Formula & Space group & Case & Theory & Result & measured \\
\hline
C$_{2}$GaMo$_{3}$ & P6$_{3}$/mmc & on the lattice of Cr3GaC2 & r2SCAN & electronic DOS in a window of about ±0.4 eV centered on the Fermi energy 0.550 states/eV per atom; Hill shear modulus 163.1 GPa; Hill-averaged Young's modulus 434.3 GPa; single-crystal elastic constant C11 585.8 GPa; single-crystal elastic constant C12 325.8 GPa; single-crystal elastic constant C13 370.2 GPa & - \\
NpSn$_{3}$ & Pm$\bar{3}$m & +4.5% biaxial strain in the (001) plane, other dimensions held & PBEsol & electronic DOS in a window of about ±0.4 eV centered on the Fermi energy 1.799 states/eV per atom; largest single-site spin moment (m$_{max}$) 3.917 Bohr magnetons; strain energy E$_{s}$ 44.75 meV per atom; mean in-plane normal stress in the tension-positive convention 5.885 GPa & unstrained NpSn3 (AuCu3 type, Pm-3m): ordered moment = 0.3 μB (for Np, Mössbauer resonance) \\